DFT results

crystal, symmetry, system, method, V/N [Å3/atom]
HfS2SnTe2, "P3m1, #156", uniaxial strain ε = +2% along [11-20], rVV10, 28.3
Ta2Nb2CN, P3m1, +1% biaxial strain in the (11-20) plane, r²SCAN, 13.9
GaN4Sc3, "Pmmm, #47", +2.4% isotropic strain within the (010) plane, r²SCAN, 11.4
Ge2MgPdSr, "I-4m2, #119", -, HSE03, 20.9
SiZn2, "Fm-3m, #225", -2% isotropic strain within the (001) plane, HSE, 16.8
AlGaZn4, "Pmmm, #47", -, r2SCAN+SOC, 15.2
Cd2STe, "P-4m2, #115", uniaxial strain ε = +1.2% along [100], PET-MAD-S 1.6 (machine-learned potential), 30.1
Fr2CsH3, I4/mmm, -, r²SCAN, 33.8
InPY2, "C2/m, #12", -, GGA-PBEsol, 25.3
Mg2Zn2S3Te, Amm2, -1.2% uniaxial strain along [010], PBE0+SOC, 23.4
NiOZr3, "Cmcm, #63", -, GGA-PBEsol, 15.6
Al5As3P2, "I-4m2, #119", -, GFN1-xTB (tight binding), 21.5